{"compound": "RuTi", "space_group": "Pm-3m", "system": "potassium substitutional on ruthenium", "method": "r²SCAN", "Bader charge of K [e]": 0.37, "magnetic moment of K [μB]": 0, "relaxation volume [Å³]": 10.6, "shortest K-Ti distance [Å]": 2.74, "shortest K-Ru distance [Å]": 3.11}
{"compound": "α-SnO", "space_group": "P4/nmm", "system": "F on O's site next to K on Sn's site, charge 0, atom: K with 1 F at 2.53 Å and 3 O at 2.59 to 2.64 Å, part of the defect", "method": "r²SCAN", "Bader charge of K (ground state) [e]": 0.81}